LAK on r2SCAN geometries predicts that an In atom (bonded to 5 O; 3.62 Å from the defect) at interstitial H (charge -1; as H on metal; nearest metals In at 1.7 Å, In at 2.0 Å, Ga at 2.6 Å, Ga at 2.7 Å and Ga at 3.5 Å) in non-crystalline In–Ga–Zn oxide with [In]:[Ga]:[Zn] = 3:2:1 (remark: such values missed their lab check, which had only other elements; a learned potential made the glass; usually not the lowest form at this charge) has a nuclear quadrupole interaction constant C_Q(¹¹⁵In) of -242 MHz.
ωB97M-V/SMD//B3LYP-D4 predicts that the aqueous cleavage of the Ge-Ge bond of GeH2(GeH3)-GeH3 (a cluster model of germanium) by water (helped by F⁻) (direct mechanism with no adduct intermediate, 3 additional explicit waters, etchant concentration 1 mol/L) (remark: this method missed its lab check; no saddle was found, so a constrained structure stands in for it) has an electronic energy of the first transition state relative to the separated reactants (Ge-O forms, Ge-Ge breaks and H transfer) of 102.6 kJ/mol.
HSE06 ΔSCF on r2SCAN geometries gives a Ga atom (with a share of the trapped electrons; neighbours O at 1.84, 1.88 and 1.92 Å; nearest metal In at 2.65 Å; 4.57 Å from the defect) at interstitial H (charge -1; as a hydroxyl; nearest metals Ga at 2.4 Å, Zn at 2.5 Å, Zn at 2.5 Å, Zn at 2.7 Å and Ga at 2.7 Å) in non-crystalline In–Ga–Zn oxide with [In]:[Ga]:[Zn] = 1:3:2 (remark: not checked against measurements; a learned potential made the glass; metals trap two of the electrons, and in HSE06 such forms are almost never as stable as charge +1; includes a lasting rearrangement of the glass; without the cell's charged background, about 0.2 eV higher per unit of positive charge) a ΔBE(Ga 2p) relative to the Ga mean in the defect-free film of -0.38 eV.
LAK on r2SCAN geometries predicts that an In atom (bonded to 4 O; to 5 O without the defect; 3.04 Å from the defect) at an O vacancy (charge 0; the missing O was bonded to 4 In; nearest metals In at 2.0 Å, In at 2.0 Å, In at 2.5 Å, In at 3.0 Å and Zn at 3.4 Å) in non-crystalline In–Ga–Zn oxide with [In]:[Ga]:[Zn] = 10:1:1 (remark: such values missed their lab check, which had only other elements; a learned potential made the glass; it may ionize in a larger cell) has a nuclear quadrupole interaction constant C_Q(¹¹⁵In) of -321 MHz.
ωB97M-V//ωB97X-D3(BJ) gives the gas-phase dissociation c-C3F6O → C3F5O (SMILES FC(F)(F)[C]1OC1(F)F) + F (parent molecule: hexafluoropropylene oxide) (remark: not checked against measurements) a ΔE_diss(0 K) of 5.09 eV.
ωB97M-V/C-PCM//B3LYP-D4 predicts that the aqueous cleavage of the Ge-Ge bond of GeH2(GeH3)-GeH3 (a cluster model of germanium) by water (3 further explicit waters, in pure water, direct path with no adduct) (remark: this method missed its lab check; in ωB97M-V/SMD it lies below a neighboring minimum, so is no barrier from that side) has a Gibbs energy ΔG of transition state 2 (transfer of hydrogen) relative to the infinitely separated reactants at 25 °C of 165.0 kJ mol⁻¹.
CCSD(T)//ωB97X-D3(BJ) gives the gas-phase ion-pair formation e⁻ + SiH2(iBu) → SiH2⁻ + iBu⁺ (rearranged) + e⁻ (remark: not checked against measurements) a 0 K thermochemical threshold energy of 8.14 eV.
B2GP-PLYP-D3(BJ)//ωB97X-D3(BJ) gives the gas-phase dissociative ionization e⁻ + MoH(CO)5 → MoH(CO)4 + CO⁺ + 2 e⁻ (remark: not checked against measurements) a 0 K thermochemical threshold energy of 15.56 eV.